Computed values

According to r²SCAN, Tb2S3 (space group Pnma) has a Tb RMS displacement per axis at 0 K of 0.034 angstrom and a S RMS displacement per axis at 0 K of 0.049 angstrom.